First-principles data

crystal, symmetry, case, method, remark, surface energy [J/m²]
indium oxyfluoride(1 0 1), No. 70, -, r2SCAN meta-GGA, -, 0.91
YMoB₄(1 1 0), No. 55, -, r2SCAN+rVV10, -, 3.02
Ba₃Ge₂N₂(1 0 1), No. 11, -, r2SCAN meta-GGA, -, 0.66
pabstite (BaSnSi₃O₉), -, (101̄0)-oriented surface, r2SCAN meta-GGA, may be polar, 1.52
Hg₂Cd₂TeSe₃(2 1 0), No. 5, -, r2SCAN+rVV10, -, 0.36
SrPt2As2, P21/c, (30-2) surface, r2SCAN+rVV10, -, 0.90
BiScO₄(1 1 2), No. 109, -, r2SCAN meta-GGA, may be polar, 1.26
In3GaAs4, P-43m, (310) surface, r2SCAN+rVV10, -, 0.62